According to DFT-r2SCAN, NiCuZn2 (P4/mmm) has a formation energy from the elements of -0.17 eV/atom.